Computed values

dissociation of adsorbed cyclo[C(CHCH2)CHCHCHCH] into cyclo[C(CHCH)CHCHCHCH]* and H* on Rh(100) / r²SCAN+rVV10//rev-vdW-DF2 (remark: not checked against measurements) / reaction energy (each species adsorbed separately): -0.06 eV
bare Pt(111) surface, reaction NMe2* → MeN=CH2* + H* (ligand's decomposition on a metal; following HNMe2 → NMe2* + H), 1.07 nm² simulation cell / RPBE//r²SCAN+rVV10 (remark: not checked against measurements; its electronic state is in doubt) / reaction energy: -0.42 eV